Simulation summary

At the DFT (r2SCAN) level, an In atom (bonded to 5 O; 3.67 Å from the defect) at an O vacancy holding two H (charge +2; as one H on metal and a hydroxyl; the missing O was bonded to 2 In, 1 Ga and 1 Zn; nearest metals In at 2.1 Å, Zn at 2.2 Å, In at 2.2 Å, Ga at 2.4 Å and Ga at 3.7 Å) in amorphous In-Ga-Zn oxide (In:Ga:Zn = 10:1:1) (remark: such values missed their lab check, which had only other elements; a learned potential made the glass; the sign means little, as η is near 1) shows a quadrupole coupling C_Q of ¹¹⁵In of 165 MHz and a field-gradient asymmetry η of 0.97.
At the LAK on r²SCAN geometries level, an In atom (bonded to 6 O; to 5 O without the defect; 3.65 Å from the defect) at an O vacancy holding one H (charge -1; as H on metal; the missing O was bonded to 1 In, 1 Ga and 2 Zn; nearest metals In at 1.8 Å, Zn at 2.0 Å, Zn at 2.3 Å, Ga at 2.7 Å and Ga at 3.5 Å) in amorphous In-Ga-Zn-O (In:Ga:Zn = 2:1:1) (remark: such values missed their lab check, which had only other elements; a learned potential made the glass; it may ionize in a larger cell; metals trap two of the electrons, and in HSE06 such forms are almost never as stable as charge +1) shows a quadrupole coupling C_Q of ¹¹⁵In of 187 MHz.
According to HSE06 on r²SCAN geometries, an In atom (bonded to 4 O and 1 H; to 5 O without the defect; 1.95 Å from the defect) at an O vacancy holding one H (charge +1; as H on metal; the missing O was bonded to 2 In and 2 Zn; nearest metals Zn at 1.9 Å, In at 2.1 Å, In at 2.3 Å, Zn at 2.9 Å and Zn at 3.5 Å) in amorphous In-Zn oxide (In:Zn = 1:2) (remark: such values missed their lab check, which had only other elements; a learned potential made the glass) has a quadrupole coupling C_Q of ¹¹⁵In of 281 MHz.
According to DFT (r2SCAN), an In atom (with a share of the trapped electrons; neighbours O at 2.13, 2.18, 2.24 and 2.26 Å; nearest metal In at 2.81 Å; 3.74 Å from the defect) at interstitial H (charge -1; as a hydroxyl; nearest metals Zn at 2.3 Å, In at 2.5 Å, In at 2.6 Å, In at 3.0 Å and Ga at 3.5 Å) in amorphous InGaZnO4 of low density (5.53 g/cm³) (remark: such values missed their lab check, which had only other elements; a learned potential made the glass; metals trap two of the electrons, and in HSE06 such forms are almost never as stable as charge +1; includes a lasting rearrangement of the glass; the sign means little, as η is near 1) has a quadrupole coupling C_Q of ¹¹⁵In of 192 MHz and a field-gradient asymmetry η of 0.97.
According to DFT (r2SCAN), an In atom (bonded to 4 O; to 5 O without the defect; 3.24 Å from the defect) at an O vacancy (charge +2; the missing O was bonded to 3 In; nearest metals In at 2.3 Å, In at 2.5 Å, In at 3.0 Å, In at 3.2 Å and In at 3.3 Å) in amorphous In-Ga-Zn-O (In:Ga:Zn = 5:1:6) (remark: such values missed their lab check, which had only other elements; a learned potential made the glass; includes a lasting rearrangement of the glass) has a quadrupole coupling C_Q of ¹¹⁵In of -177 MHz and a field-gradient asymmetry η of 0.89.
According to DFT (r2SCAN), an In atom (bonded to 6 O at 2.07 to 2.34 Å) in a-In-Zn-O (cation ratio In:Zn = 5:1) (melt-quench model no. 2, without defects) (remark: such values missed their lab check, which had only other elements; a learned potential made the glass) has a quadrupole coupling C_Q of ¹¹⁵In of 244 MHz and a field-gradient asymmetry η of 0.52.
At the HSE06 on r²SCAN geometries level, an In atom (bonded to 6 O; 2.29 Å from the defect) at an O vacancy (charge +2; the missing O was bonded to 2 In and 1 Zn; nearest metals Zn at 2.0 Å, In at 2.3 Å, In at 2.6 Å, Ga at 3.2 Å and Zn at 3.3 Å) in amorphous In-Ga-Zn-O (In:Ga:Zn = 3:1:2) (remark: such values missed their lab check, which had only other elements; a learned potential made the glass; the sign means little, as η is near 1) shows a quadrupole coupling C_Q of ¹¹⁵In of 178 MHz.
At the LAK on r²SCAN geometries level, an In atom (bonded to 5 O and 1 H; to 6 O without the defect; 2.00 Å from the defect) at an O vacancy holding one H (charge +1; as H on metal; the missing O was bonded to 2 In and 2 Zn; nearest metals In at 2.0 Å, Zn at 2.2 Å, In at 2.3 Å, Zn at 2.6 Å and In at 3.4 Å) in amorphous In-Ga-Zn oxide (In:Ga:Zn = 4:2:3) (remark: such values missed their lab check, which had only other elements; a learned potential made the glass) shows a quadrupole coupling C_Q of ¹¹⁵In of 141 MHz.
According to HSE06 on r²SCAN geometries, an In atom (bonded to 6 O; 2.64 Å from the defect) at interstitial H (charge -1; as a hydroxyl; nearest metals Ga at 2.4 Å, In at 2.5 Å, Ga at 2.6 Å, In at 2.6 Å and In at 2.7 Å) in amorphous In-Ga oxide (In:Ga = 2:1) (remark: such values missed their lab check, which had only other elements; a learned potential made the glass; metals trap two of the electrons, and in HSE06 such forms are almost never as stable as charge +1) has a quadrupole coupling C_Q of ¹¹⁵In of -460 MHz.
According to HSE06 on r²SCAN geometries, an In atom (bonded to 5 O; 3.88 Å from the defect) at interstitial H (charge -1; as a hydroxyl; nearest metals Ga at 2.3 Å, Zn at 2.5 Å, Ga at 2.6 Å, In at 2.8 Å and In at 2.8 Å) in amorphous In-Ga-Zn-O (In:Ga:Zn = 3:2:1) (remark: such values missed their lab check, which had only other elements; a learned potential made the glass; metals trap two of the electrons, and in HSE06 such forms are almost never as stable as charge +1; includes a lasting rearrangement of the glass) has a quadrupole coupling C_Q of ¹¹⁵In of 174 MHz.
According to LAK on r²SCAN geometries, an In atom (bonded to 5 O; 2.56 Å from the defect) at interstitial H (charge +1; as a hydroxyl; nearest metals Ga at 2.5 Å, In at 2.6 Å, Zn at 2.7 Å, Ga at 2.9 Å and Ga at 3.3 Å) in amorphous In-Ga-Zn-O (In:Ga:Zn = 1:3:2) (remark: such values missed their lab check, which had only other elements; a learned potential made the glass) has a quadrupole coupling C_Q of ¹¹⁵In of -129 MHz.
According to LAK on r²SCAN geometries, an In atom (bonded to 6 O; to 5 O without the defect; 2.60 Å from the defect) at an O vacancy holding one H (charge +1; as H on metal; the missing O was bonded to 2 In and 2 Zn; nearest metals In at 1.9 Å, Zn at 2.5 Å, In at 2.6 Å, Zn at 3.0 Å and Zn at 3.4 Å) in amorphous In-Ga-Zn oxide (In:Ga:Zn = 1:1:2) (remark: such values missed their lab check, which had only other elements; a learned potential made the glass) has a quadrupole coupling C_Q of ¹¹⁵In of -225 MHz.
According to HSE06 on r²SCAN geometries, an In atom (bonded to 5 O at 2.06 to 2.31 Å) in a-In-Zn-O (cation ratio In:Zn = 1:1) (melt-quench model no. 4, without defects) (remark: such values missed their lab check, which had only other elements; a learned potential made the glass) has a quadrupole coupling C_Q of ¹¹⁵In of 211 MHz.
At the LAK on r²SCAN geometries level, an In atom (with a share of the trapped electrons; neighbours O at 2.17, 2.21, 2.23 and 2.29 Å; nearest metal In at 2.87 Å; 1.83 Å from the defect) at an O vacancy (charge 0; the missing O was bonded to 2 In and 1 Ga; nearest metals In at 1.6 Å, In at 1.8 Å, Ga at 2.2 Å, Ga at 3.6 Å and Ga at 3.7 Å) in a-In-Ga-O (cation ratio In:Ga = 1:1) (remark: such values missed their lab check, which had only other elements; a learned potential made the glass) shows a quadrupole coupling C_Q of ¹¹⁵In of -285 MHz and a field-gradient asymmetry η of 0.65.
According to LAK on r²SCAN geometries, an In atom (bonded to 5 O at 2.07 to 2.17 Å) in amorphous In-Ga-Zn-O (In:Ga:Zn = 4:1:1) (melt-quench model no. 4, without defects) (remark: such values missed their lab check, which had only other elements; a learned potential made the glass) has a quadrupole coupling C_Q of ¹¹⁵In of -199 MHz.
At the r²SCAN with semicore states level, an In atom (bonded to 5 O at 2.14 to 2.28 Å) in amorphous In-Ga-Zn oxide (In:Ga:Zn = 2:1:3) (defect-free, quenched sample 1) (remark: such values missed their lab check, which had only other elements; a learned potential made the glass) shows a quadrupole coupling C_Q of ¹¹⁵In of 237 MHz.
According to LAK on r²SCAN geometries, an In atom (bonded to 6 O; 3.80 Å from the defect) at an O vacancy holding one H (charge +1; as H on metal; the missing O was bonded to 4 In; nearest metals In at 2.1 Å, In at 2.2 Å, In at 2.3 Å, In at 3.0 Å and Ga at 3.3 Å) in amorphous In-Ga oxide (In:Ga = 3:1) (remark: such values missed their lab check, which had only other elements; a learned potential made the glass) has a quadrupole coupling C_Q of ¹¹⁵In of 283 MHz.
At the LAK on r²SCAN geometries level, an In atom (bonded to 6 O at 2.10 to 2.41 Å) in amorphous In-Ga-Zn-O (In:Ga:Zn = 2:2:1) (melt-quench model no. 8, without defects) (remark: such values missed their lab check, which had only other elements; a learned potential made the glass; the sign means little, as η is near 1) shows a quadrupole coupling C_Q of ¹¹⁵In of -136 MHz.
At the DFT (r2SCAN) level, an In atom (bonded to 6 O; 3.64 Å from the defect) at an O vacancy holding one H (charge -1; as H on metal; the missing O was bonded to 3 In and 1 Zn; nearest metals In at 1.7 Å, Zn at 2.0 Å, Zn at 2.2 Å, Zn at 2.7 Å and Zn at 3.0 Å) in amorphous In-Zn oxide (In:Zn = 1:3) (remark: such values missed their lab check, which had only other elements; a learned potential made the glass; it may ionize in a larger cell; metals trap two of the electrons, and in HSE06 such forms are almost never as stable as charge +1) shows a quadrupole coupling C_Q of ¹¹⁵In of 306 MHz and a field-gradient asymmetry η of 0.36.
According to LAK on r²SCAN geometries, an In atom (bonded to 6 O; 3.37 Å from the defect) at interstitial H (charge +1; as a hydroxyl; nearest metals In at 2.7 Å, In at 2.7 Å, In at 2.7 Å, In at 2.8 Å and In at 2.9 Å) in glassy In2O3 (remark: such values missed their lab check, which had only other elements; a learned potential made the glass) has a quadrupole coupling C_Q of ¹¹⁵In of -277 MHz.
At the HSE06 on r²SCAN geometries level, an In atom (bonded to 6 O; 3.40 Å from the defect) at an O vacancy (charge +2; the missing O was bonded to 1 In and 2 Ga; nearest metals In at 2.2 Å, Ga at 2.2 Å, Ga at 2.3 Å, In at 3.4 Å and Zn at 3.4 Å) in amorphous In-Ga-Zn-O (In:Ga:Zn = 2:3:1) (remark: such values missed their lab check, which had only other elements; a learned potential made the glass) shows a quadrupole coupling C_Q of ¹¹⁵In of -259 MHz.
According to LAK on r²SCAN geometries, an In atom (bonded to 6 O; 3.59 Å from the defect) at an O vacancy holding one H (charge +1; as H on metal; the missing O was bonded to 1 Ga and 3 Zn; nearest metals Zn at 1.7 Å, Zn at 1.9 Å, Zn at 2.1 Å, Ga at 2.7 Å and In at 3.5 Å) in amorphous In-Ga-Zn oxide (In:Ga:Zn = 1:2:1) (remark: such values missed their lab check, which had only other elements; a learned potential made the glass) has a quadrupole coupling C_Q of ¹¹⁵In of -219 MHz.
According to DFT (r2SCAN), an In atom (bonded to 6 O; to 5 O without the defect; 2.53 Å from the defect) at interstitial H (charge -1; as a hydroxyl; nearest metals Ga at 2.3 Å, In at 2.5 Å, In at 2.5 Å, In at 2.8 Å and Ga at 2.9 Å) in amorphous In-Ga-Zn-O (In:Ga:Zn = 3:1:1) (remark: such values missed their lab check, which had only other elements; a learned potential made the glass; it may ionize in a larger cell; metals trap two of the electrons, and in HSE06 such forms are almost never as stable as charge +1; includes a lasting rearrangement of the glass) has a quadrupole coupling C_Q of ¹¹⁵In of 104 MHz and a field-gradient asymmetry η of 0.53.
According to HSE06 on r²SCAN geometries, an In atom (with a share of the trapped electrons; neighbours O at 2.16, 2.21, 2.33, 2.34 and 2.46 Å; nearest metal In at 2.84 Å; 3.48 Å from the defect) at interstitial H (charge -1; as a hydroxyl; nearest metals Zn at 2.5 Å, Zn at 2.6 Å, Zn at 2.6 Å, In at 2.9 Å and In at 2.9 Å) in amorphous In-Ga-Zn-O (In:Ga:Zn = 5:1:3) (remark: such values missed their lab check, which had only other elements; a learned potential made the glass; metals trap two of the electrons, and in HSE06 such forms are almost never as stable as charge +1; includes a lasting rearrangement of the glass) has a quadrupole coupling C_Q of ¹¹⁵In of 245 MHz and a field-gradient asymmetry η of 0.61.